Calculated properties

We ran r²SCAN+rVV10 on RaThBr$_6$ in Cmme and found that its calculated density is 5.70 g/cm^3, its E$_{hull}$ (compound itself excluded from the hull) is 35 meV atom⁻¹ and its cohesive energy of the solid is 4.26 eV/atom.
We ran r²SCAN+rVV10 on Rb2OsO4 in I4/mmm (remark: the magnetic order is undecided) and found that its maximum local magnetic moment is 0.45 μ_B, its spontaneous magnetization is 0.14 T, its magnitude of the spin polarisation P at the Fermi energy is 75 % and its energy of the lowest non-ferromagnetic order relative to the ferromagnetic state is 0.0 meV per magnetic atom.
When Tc$_2$NiBe$_3$ in P6$_3$/mmc is calculated with DFT (r2SCAN), the calculated density is 7.75 g/cm^3, the E$_{hull}$ (compound itself excluded from the hull) is -13 meV atom⁻¹, the cohesive energy of the solid is 5.16 eV/atom and the DOS at E$_F$ is 0.56 per eV per atom.
We ran r²SCAN+rVV10 on AgPbAuS2 in C2/c and found that its magnetization M is 0.00 Bohr magnetons per atom.
When SrPd$_2$Zn$_2$ in I4/mmm is calculated with r²SCAN+rVV10, the E$_f$ is -0.55 eV/atom.
We ran r²SCAN+rVV10 on ThWO2N2 in I41 and found that its calculated density is 9.69 g/cm^3 and its cohesive energy of the solid is 7.20 eV/atom.
When ReNiOs$_2$ in Cmcm is calculated with DFT (r2SCAN), the magnetization M is 0.00 Bohr magnetons per atom.
We ran hybrid DFT (HSE06) on LuYSc$_2$O$_6$ in Pmn2$_1$ and found that its calculated band gap is 6.37 eV.
We ran DFT (PBE) on CePt$_2$Sn$_2$ in P4/nmm and found that its E$_f$ is -0.78 eV/atom.
We ran DFT (r2SCAN) on Sr$_2$MnOsO$_6$ in P4/m (remark: the magnetic order is undecided) and found that its maximum local magnetic moment is 3.25 μ_B, its spontaneous magnetization is 0.20 T, its magnitude of the spin polarisation P at the Fermi energy is 66 % and its energy of the lowest non-ferromagnetic order relative to the ferromagnetic state is -14 meV per magnetic atom.
We ran r²SCAN+rVV10 on UO$_3$ in Cmmm and found that its bulk modulus B$_0$ is 89 GPa.
We ran r²SCANh on Rb$_2$TaNbO$_6$ in R3m and found that its E$_f$ is -2.77 eV/atom.
We ran DFT (r2SCAN) on LuScAg$_2$Si$_2$ in P-6m2 and found that its E$_f$ is -0.47 eV/atom.
We ran DFT (r2SCAN) on ThFe$_4$Al$_8$ in I4/mmm and found that its magnetization M is 0.00 Bohr magnetons per atom.
We ran r²SCAN+U on FeReSiO7 in R3 and found that its E$_f$ is -2.05 eV/atom.
When Y$_2$SnSe$_5$ in Amm2 is calculated with r²SCAN+rVV10, the calculated density is 5.97 g/cm^3, the E$_{hull}$ (compound itself excluded from the hull) is 147 meV atom⁻¹, the cohesive energy of the solid is 4.60 eV/atom and the DOS at E$_F$ is 0.14 per eV per atom.